DFT results

rev-vdW-DF2 gives MnC18N5H16O4 (P-1, #2) (remark: doubtful) an electron effective mass m* of 2.87 m_e. DFT-r2SCAN gives Cd2MgSe3 (P3m1, #156) (keeping the MgCd2S3 lattice) an electron effective mass m* of 0.15 m_e. DFT-r2SCAN predicts that SbGa3Se4Te2 (Cm) has an electron effective mass m* of 0.57 m_e. r²SCAN+D4 gives Ag2Zn2AlGaTe6 (P1) an electron effective mass m* of 0.12 m_e. DFT-r2SCAN gives SrBa2PbTe4 (P2/m) (remark: doubtful) an electron effective mass m* of 0.41 m_e. DFT-PBEsol gives NaS2Sb (C2/m, #12) (remark: doubtful: the gap is so narrow that the bands may be inverted) an electron effective mass m* of 0.05 m_e. DFT-PBEsol gives SiGeS4 (I-4) (-2% biaxial strain in the (100) plane) an electron effective mass m* of 0.71 m_e. DFT (LDA) gives InGa3Al3P7 (R3m) an electron effective mass m* of 0.38 m_e. rev-vdW-DF2 predicts that AlIn2Se2Te (Cm, #8) ((001)-plane biaxial strain: -3%, cell clamped out of plane) (remark: doubtful) has an electron effective mass m* of 0.31 m_e. SCAN gives F6SnZn2 (P-62m, #189) an electron effective mass m* of 0.50 m_e. DFT-r2SCAN gives Cl6KV (F-43m, #216) (ε_[111] = -2%, uniaxial) (remark: doubtful) an electron effective mass m* of 1.86 m_e. DFT-HSE06 predicts that Si3C4 (C2/m) (+3% shear strain between [100] and [010]) has an electron effective mass m* of 0.37 m_e. DFT-r2SCAN predicts that KLaSeTe (R3m, #160) has an electron effective mass m* of 0.63 m_e. DFT-PBEsol predicts that C3N6Sc2 (R-3c, #167) (under 10 GPa pressure) has an electron effective mass m* of 1.15 m_e. DFT (LDA) gives C38H22 (P2_1/c, #14) (under 2 GPa pressure) an electron effective mass m* of 2.92 m_e. LDA+U gives H4MnO2Cl2 (C2/m) (+1.5% uniaxial strain along [001]) (remark: not the ground state) an electron effective mass m* of 0.43 m_e. AK13 gives AgCa2GaTe4 (I-42m, #121) (remark: doubtful) an electron effective mass m* of 0.99 m_e. DFT-r2SCAN predicts that PtGeS (Pca21) has an electron effective mass m* of 0.24 m_e. DFT-r2SCAN gives C12H16NiO2S8 (P-1) an electron effective mass m* of 2.46 m_e. r²SCAN+rVV10 gives Cl6PtS2 (P-1, #2) (under 4 GPa pressure) an electron effective mass m* of 0.65 m_e. DFT-PBEsol predicts that Ga6O12SSr4 (I-43m, #217) (+1.5% equibiaxial strain in (001)) has an electron effective mass m* of 0.40 m_e. HSE06+D3(BJ) gives C12H12CrO6 (R3, #146) (under 1 GPa pressure) (remark: doubtful: the result may have an error that comes from the set-up or the analysis) an electron effective mass m* of 4.31 m_e. mTASK predicts that CsNa2OSe3Ta (Cm, #8) has an electron effective mass m* of 1.72 m_e. DFT (LDA) gives a 2D slab of Pb2SSe (biaxially strained in plane by +0.8%) (remark: doubtful) an electron effective mass m* of 0.13 m_e. DFT-PBEsol predicts that O6SnSrZr2 (R3, #146) (under 8 GPa pressure) has an electron effective mass m* of 0.70 m_e. TPSS gives HgK2Se4Ti (I-42m, #121) an electron effective mass m* of 2.04 m_e. DFT-PBEsol gives B2GaLuO6 (R-3, #148) ((0001)-plane biaxial strain: +3%, cell clamped out of plane) an electron effective mass m* of 0.55 m_e. DFT-PBEsol gives RbLi3S2 (C2/m) an electron effective mass m* of 0.35 m_e. WC gives Hg2Mg3S4Se (R3m) (+4.5% shear strain between [11-20] and [0001]) (remark: doubtful: the differences between the cells may be largely numerical noise or rounding) an electron effective mass m* of 0.11 m_e. r²SCAN+rVV10 predicts that MgGeO3 (R32) has an electron effective mass m* of 0.33 m_e. DFT-r2SCAN gives BaCl6Si (Fm-3m, #225) an electron effective mass m* of 0.59 m_e. vdW-DF-cx gives C5H3BrN2O2 (P1, #1) (under 4 GPa pressure) an electron effective mass m* of 1.70 m_e.